Computed values

formula, symmetry, case, theory, remark, ²⁷Al isotropic hyperfine coupling constant [MHz], axial part b of the aluminum-27 hyperfine interaction (A∥ = A_iso + 2b) [MHz]
α-Al2O3, R-3c, "Se on O's site, charge +1, spin 1/2, about C2 symmetry, nucleus: Al with 6 O at 1.85 to 2.04 Å, 4.74 Å from the atom with the most spin, mean of 2 alike", DD-PBE0 on HSE06 geometries, this charge is never the stable one; the isotropic part lacks core polarization, 4.49, 1.14
wurtzite AlN, P63mc, "Hf-for-Al substitution complexed with a Ca-for-Al substitution, charge -1, spin 1/2, about C1 symmetry, nucleus: Al with 4 N at 1.80 to 1.91 Å, 5.44 Å from the atom with the most spin", DD-PBE0 on HSE06 geometries, the isotropic part lacks core polarization, 29.8, 1.21